DFT results

A Br vacancy in NdMoO4Br (No. 2) (Wyckoff site 2i, x = 0.24, y = 0.03, z = 0.48) was studied in r2SCAN with HSE06 band edges (remark: further charges may be stable), where its zero phonon line (hole capture at charge 0) equals 1.95 eV, its relaxation energy (hole capture at charge 0) equals 1.11 eV, its mean phonon energy (hole capture at charge 0) equals 74 meV, its lower bound on the Huang Rhys factor (hole capture at charge 0) equals 15.0, its classical barrier to nonradiative capture (hole capture at charge 0) equals 0.16 eV and its emission peak if radiative (hole capture at charge 0) equals 0.84 eV. ZrNbS4 (No. 10) was studied in r2SCAN+rVV10, where its formation energy equals -1.44 eV per atom. Within r2SCAN meta-GGA, the (20-1) surface of Y2Cr2Si2C (C2/m) (ending in Cr over Si) is found to have a work function of 4.35 eV. A native Ca interstitial in CaTe2O5 (No. 14) was studied in r2SCAN with HSE06 band edges, where its unpaired electrons (charge +2) equals 0.00, its unpaired electrons (charge +1) equals 1 and its unpaired electrons (charge 0) equals 0.00.